Within r²SCAN, Cr1 S6 U2 in P2_1/c is found to have a chromium 3d density of states at the Fermi energy per eV per chromium atom of 0.12, a uranium 6d density of states at the Fermi energy per eV per uranium atom of 0.042, a uranium 5f density of states at the Fermi energy per eV per uranium atom of 1.25 and a sulfur 3p density of states at the Fermi energy per eV per sulfur atom of 0.13. C12H16O3 in P-1 was studied in r2SCAN+rVV10, where its n(C 2p) per atom summed over filled states equals 2.8, its carbon 2p band centre (filled states only, valence band top at zero) equals -4.74 eV, its n(H 1s) per atom summed over filled states equals 0.7, its hydrogen 1s band centre (filled states only, valence band top at zero) equals -5.14 eV, its n(O 2p) per atom summed over filled states equals 4.6 and its oxygen 2p band centre (filled states only, valence band top at zero) equals -4.71 eV.